Simulation summary

When Au (111) on Ge (111), fit 3 is calculated with r2SCAN+rVV10 (remark: this method failed a lab check: work of separation), the interface separation energy is 2.12 J m⁻².
We ran r2SCAN+rVV10 with HSE06 band edges on the tetragonal MoO₂ (101)/AlGaN₂ (100) [wurtzite (11-20)] interface (remark: this method failed a lab check: a barrier's change between two metals on one substrate) and found that its Schottky barrier height for electrons is 1.69 eV and its Schottky barrier height for holes is 2.70 eV.
When 1L antimonene on a Ti₂CCl₂ electrode is calculated with r2SCAN+rVV10, the rigid work of separation is 0.212 J m⁻², the interface distance d is 3.64 Å, the WF of the contact is 4.37 eV and the sheet-induced vacuum level shift is 0.0776 eV.
We ran DFT (r2SCAN) on the Ag/W interface and found that its γ_int is 2.11 J m⁻² and its ideal work of adhesion is 2.34 J m⁻².
We ran r2SCAN+rVV10 on hexagonal MoTe₂ (0001) on rhombohedral InSe (0001) and found that its interface separation energy is 0.249 J m⁻², its minimum interfacial distance is 3.73 Å and its interface dipole (ID) is -0.0845 eV.
We ran r2SCAN+rVV10 on Sc (0001)/CaF₂ (111) and found that its interface spacing is 2.04 Å.
When a BaO (100)/PtO₂ (110) junction is calculated with r2SCAN+rVV10 with HSE06 band edges, the VBO (BaO − PtO₂) is 0.0586 eV and the CBO (BaO − PtO₂) is 1.17 eV.
We ran r2SCAN+rVV10 on KCl (110) on cubic ZnS (110) and found that its interface separation energy is 0.282 J m⁻², its minimum interfacial distance is 2.35 Å and its interface dipole (ID) is -0.964 eV.